DFT results

Formula; System; Method; Remark; Result
Si(100)-(2×1), with one F on each dimer atom; "etch step (*Si)SiF3 + HF(g) → *SiH + SiF4(g) (HF breaking the last Si-Si back bond; once the site has reacted with 2 F2), 1.18 nm² cell"; transition-state theory on RPBE//r2SCAN+rVV10; r2SCAN+rVV10 missed its lab check on barriers; "log10 of the reaction rate per free site (s⁻¹) from the gas at 1 Torr and 25 °C -26.3; log10 of the reaction rate per free site (s⁻¹) from the gas at 1 Torr and 250 °C -14.0; log10 of the reaction rate per free site (s⁻¹) from the gas at 1 Torr and 600 °C -7.3"
amorphous SiO2 surface with 4.1 OH nm⁻²; "etch step (*O)SiF3 + HF(g) → *OH + SiF4(g) (HF breaking the last Si-O back bond; once the site has reacted with 2 HF), one Si at the site coordinated before the step to F at 1.57, 1.57 and 1.57 Å and O at 1.59 Å, 1.45 nm² simulation cell"; transition-state theory on ωB97M-V//r2SCAN+rVV10; "r2SCAN+rVV10 missed its lab check on barriers; one patch of a glass that a learned potential made; one site of one small amorphous model; the surface is metastable, as it has a lower form"; "log10 of the reaction rate per free site (s⁻¹) from the gas at 1 Torr and 250 °C -4.6; log10 of the reaction rate per free site (s⁻¹) from the gas at 1 Torr and 600 °C -1.8; log10 of the unimolecular rate constant in s⁻¹ at 25 °C, adsorbed state to transition state -10.7; log10 of the unimolecular rate constant in s⁻¹ at 250 °C, adsorbed state to transition state -0.8; log10 of the unimolecular rate constant in s⁻¹ at 600 °C, adsorbed state to transition state 4.4"